Simulation summary

* Ge1 Ni1 Si1 Ti1 [Pm, No. 6], +0.8% biaxial strain in the (001) plane: DFT-PBEsol largest Ti–ligand distance in the first coordination shell 3.292 angstrom, ε_⊥ (normal to the (001) plane) -0.763 %
* Ge2 Nb1 Si2 Ti3 [Pmmm, No. 47], at 5 GPa: DFT-PBEsol largest Ti–ligand distance in the first coordination shell 2.916 angstrom, relative volume variation -3.389 %